First-principles data

C at the Σ7 (21-30)[0001] symmetric tilt grain boundary in hcp Ru, interstitial, 1.64 solute atoms per nm²
functional: PBEsol + Landauer transport
remark: the same calculation in r2SCAN missed its lab check on pure metals' clean boundaries; may not be converged
specific resistance added to the clean boundary's: 0.068 fΩ m²
specific resistance: 0.647 fΩ m²
mean electron reflection probability: 48.6 %
Landauer conductance per area: 0.7504 ×10¹⁵ S/m²

interstitial O at the asymmetric 40.5° grain boundary (5 -14 3)/(-5 -13 6) (Σ23) in bcc Mo, site ranked 36 of 86 from the most stable by a learned potential, 0.66 solute atoms per nm²
functional: r2SCAN + Landauer transport
remark: this method missed its lab check on pure metals' clean boundaries
specific resistance added to the clean boundary's: 0.068 fΩ m²
specific resistance: 0.995 fΩ m²
mean electron reflection probability (incident from the (5 -14 3) grain): 55.1 %
mean electron reflection probability (incident from the (-5 -13 6) grain): 54.5 %
Landauer conductance per area: 0.5506 ×10¹⁵ S/m²